| Crystal | Case | Functional | Remark | Lower limit of log10 of the uptake rate on Mo(110) over that on TiO2 (250 °C) | Upper limit of log10 of the uptake rate on Mo(110) over that on TiO2 (250 °C) |
|---|---|---|---|---|---|
| bare Mo(110) as against amorphous TiO₂ with 4.1 × 10¹⁴ OH/cm² | initial uptake of MoCl5 after the inhibitor butylphosphonic acid (100 Pa; a layer with a one-molecule gap in each cell wherever it stays), precursor at 10 Pa | transition-state theory on rev-vdW-DF2//r2SCAN+rVV10 (no better than guessing on published processes) | this method missed its lab check on sticking probabilities; first steps on ideal surfaces, not a film's selectivity; one patch of a glass that a learned potential made; the limits are for a further step that takes 1 s or no time; this approach missed its lab check on selectivity | -4.3 | 0.9 |